Computed values

| crystal | symmetry | functional | result |
|---|---|---|---|
| CsAgPuSeS₂ | P2₁/m | r2SCAN+rVV10 | main component V_zz of the EFG tensor at Se -12.6 ×10²¹ V/m²; selenium electric field gradient (EFG) asymmetry parameter 0.38 |
| YSc₂Mg₂ | Cmcm | r2SCAN | main component V_zz of the EFG tensor at Y 1.98 ×10²¹ V/m²; yttrium electric field gradient (EFG) asymmetry parameter 0.76 |
| CuSbS | Pnma | r2SCAN | main component V_zz of the EFG tensor at Cu 6.26 ×10²¹ V/m²; copper electric field gradient (EFG) asymmetry parameter 0.37; unsigned quadrupole coupling constant (QCC) of Cu 33.3 MHz; highest-frequency Cu NQR line 17.0 MHz; main component V_zz of the EFG tensor at Sb 25.3 ×10²¹ V/m²; antimony electric field gradient (EFG) asymmetry parameter 0.67 |
| CaSc₅Ga₆ | C2/m | r2SCAN | main component V_zz of the EFG tensor at Ca -0.92 ×10²¹ V/m²; calcium electric field gradient (EFG) asymmetry parameter 0.78; unsigned quadrupole coupling constant (QCC) of Ca 0.903 MHz; highest-frequency Ca NQR line 0.181 MHz |
| Ca2MgAl2Si3O12 | P1 | r2SCAN | main component V_zz of the EFG tensor at Mg -0.40 ×10²¹ V/m²; magnesium electric field gradient (EFG) asymmetry parameter 0.46; unsigned quadrupole coupling constant (QCC) of Mg 1.92 MHz; highest-frequency Mg NQR line 0.555 MHz |
| AgZn6In | Pmm2 | r2SCAN | main component V_zz of the EFG tensor at Ag 2.90 ×10²¹ V/m²; silver electric field gradient (EFG) asymmetry parameter 0.73; main component V_zz of the EFG tensor at In 6.01 ×10²¹ V/m²; indium electric field gradient (EFG) asymmetry parameter 0.12; unsigned quadrupole coupling constant (QCC) of In 112 MHz; highest-frequency In NQR line 18.7 MHz |
| MoRhIr4 | Cmmm | r2SCAN | main component V_zz of the EFG tensor at Mo 2.33 ×10²¹ V/m²; molybdenum electric field gradient (EFG) asymmetry parameter 0.22; unsigned quadrupole coupling constant (QCC) of Mo 1.24 MHz; highest-frequency Mo NQR line 0.368 MHz; main component V_zz of the EFG tensor at Rh -1.14 ×10²¹ V/m²; rhodium electric field gradient (EFG) asymmetry parameter 0.69 |
| C₅H₈AgBrN₂ | C2/c | r2SCAN+rVV10 | main component V_zz of the EFG tensor at Ag -8.33 ×10²¹ V/m²; silver electric field gradient (EFG) asymmetry parameter 0.29; main component V_zz of the EFG tensor at Br -16.3 ×10²¹ V/m²; bromine electric field gradient (EFG) asymmetry parameter 0.96; unsigned quadrupole coupling constant (QCC) of Br 121 MHz; highest-frequency Br NQR line 69.3 MHz |
| YCuMgSe₃ | Cmcm | r2SCAN | main component V_zz of the EFG tensor at Y 2.92 ×10²¹ V/m²; yttrium electric field gradient (EFG) asymmetry parameter 0.05; main component V_zz of the EFG tensor at Cu 1.39 ×10²¹ V/m²; copper electric field gradient (EFG) asymmetry parameter 0.30; unsigned quadrupole coupling constant (QCC) of Cu 7.39 MHz; highest-frequency Cu NQR line 3.75 MHz |
| CaNi12 | I4/mmm | r2SCAN | main component V_zz of the EFG tensor at Ca 0.14 ×10²¹ V/m²; calcium electric field gradient (EFG) asymmetry parameter 0.00; unsigned quadrupole coupling constant (QCC) of Ca 0.136 MHz; highest-frequency Ca NQR line 0.029 MHz |
| Rh2CuInB | P4/mmm | r2SCAN | main component V_zz of the EFG tensor at Rh 3.71 ×10²¹ V/m²; rhodium electric field gradient (EFG) asymmetry parameter 0.97; main component V_zz of the EFG tensor at Cu -1.81 ×10²¹ V/m²; copper electric field gradient (EFG) asymmetry parameter 0.00; unsigned quadrupole coupling constant (QCC) of Cu 9.61 MHz; highest-frequency Cu NQR line 4.81 MHz |
| Sr₂Ag₃Sn₅ | Ibam | r2SCAN | main component V_zz of the EFG tensor at Sr 1.94 ×10²¹ V/m²; strontium electric field gradient (EFG) asymmetry parameter 0.60; unsigned quadrupole coupling constant (QCC) of Sr 14.3 MHz; highest-frequency Sr NQR line 2.31 MHz |
| ThFe2Ge2 | I4/mmm | r2SCAN | main component V_zz of the EFG tensor at Th -12.3 ×10²¹ V/m²; thorium electric field gradient (EFG) asymmetry parameter 0.55; unsigned quadrupole coupling constant (QCC) of Th 926 MHz; highest-frequency Th NQR line 264 MHz; main component V_zz of the EFG tensor at Fe -1.51 ×10²¹ V/m²; iron electric field gradient (EFG) asymmetry parameter 0.15 |
| CuAg3 | C2/m | r2SCAN | main component V_zz of the EFG tensor at Cu 0.25 ×10²¹ V/m²; copper electric field gradient (EFG) asymmetry parameter 0.37; unsigned quadrupole coupling constant (QCC) of Cu 1.33 MHz; highest-frequency Cu NQR line 0.681 MHz |
| Li₂SnSe₃ | Cc | r2SCAN+rVV10 | main component V_zz of the EFG tensor at Sn -13.0 ×10²¹ V/m²; tin electric field gradient (EFG) asymmetry parameter 0.63 |
| Ba₃FeSn₂O₉ | P3̄m1 | r2SCAN+U | main component V_zz of the EFG tensor at Fe 0.38 ×10²¹ V/m²; iron electric field gradient (EFG) asymmetry parameter 0.00; main component V_zz of the EFG tensor at Sn -0.89 ×10²¹ V/m²; tin electric field gradient (EFG) asymmetry parameter 0.00 |
| Ni₅Pt₂GaSi₂ | P4/mbm | r2SCAN | main component V_zz of the EFG tensor at Ga -9.12 ×10²¹ V/m²; gallium electric field gradient (EFG) asymmetry parameter 0.00; unsigned quadrupole coupling constant (QCC) of Ga 37.7 MHz; highest-frequency Ga NQR line 18.9 MHz; main component V_zz of the EFG tensor at Si -1.67 ×10²¹ V/m²; silicon electric field gradient (EFG) asymmetry parameter 1 |
| Y₃Mg₃Pt₂Al | P6̄2m | r2SCAN | main component V_zz of the EFG tensor at Y 5.38 ×10²¹ V/m²; yttrium electric field gradient (EFG) asymmetry parameter 0.49; main component V_zz of the EFG tensor at Mg 0.68 ×10²¹ V/m²; magnesium electric field gradient (EFG) asymmetry parameter 0.11; unsigned quadrupole coupling constant (QCC) of Mg 3.27 MHz; highest-frequency Mg NQR line 0.978 MHz |
| Mg2ZnBi2 | Ibam | r2SCAN+rVV10 | main component V_zz of the EFG tensor at Mg 0.44 ×10²¹ V/m²; magnesium electric field gradient (EFG) asymmetry parameter 0.12; unsigned quadrupole coupling constant (QCC) of Mg 2.14 MHz; highest-frequency Mg NQR line 0.640 MHz; main component V_zz of the EFG tensor at Zn 0.98 ×10²¹ V/m²; zinc electric field gradient (EFG) asymmetry parameter 0.25 |
| La₅Si₃P | P6₃/mcm | r2SCAN | main component V_zz of the EFG tensor at Si 2.88 ×10²¹ V/m²; silicon electric field gradient (EFG) asymmetry parameter 0.22; main component V_zz of the EFG tensor at P -0.98 ×10²¹ V/m²; phosphorus electric field gradient (EFG) asymmetry parameter 0.00 |
| Rb6AuBr2Cl3 | C2/m | r2SCAN+rVV10 | main component V_zz of the EFG tensor at Br 0.98 ×10²¹ V/m²; bromine electric field gradient (EFG) asymmetry parameter 0.21; unsigned quadrupole coupling constant (QCC) of Br 7.35 MHz; highest-frequency Br NQR line 3.70 MHz |
| Ba(O₂)F | Cm | r2SCAN | main component V_zz of the EFG tensor at Ba 9.97 ×10²¹ V/m²; barium electric field gradient (EFG) asymmetry parameter 0.11; unsigned quadrupole coupling constant (QCC) of Ba 56.9 MHz; highest-frequency Ba NQR line 28.5 MHz; main component V_zz of the EFG tensor at F -0.88 ×10²¹ V/m²; fluorine electric field gradient (EFG) asymmetry parameter 0.69 |
| BaAcSbTe | R3m | r2SCAN+rVV10 | main component V_zz of the EFG tensor at Ba -1.11 ×10²¹ V/m²; barium electric field gradient (EFG) asymmetry parameter 0.00; unsigned quadrupole coupling constant (QCC) of Ba 6.34 MHz; highest-frequency Ba NQR line 3.17 MHz; main component V_zz of the EFG tensor at Ac 4.00 ×10²¹ V/m²; actinium electric field gradient (EFG) asymmetry parameter 0.00 |
| Mg₃Ga₂S₆ | R3 | r2SCAN | main component V_zz of the EFG tensor at Mg -1.35 ×10²¹ V/m²; magnesium electric field gradient (EFG) asymmetry parameter 0.31; unsigned quadrupole coupling constant (QCC) of Mg 6.47 MHz; highest-frequency Mg NQR line 1.91 MHz |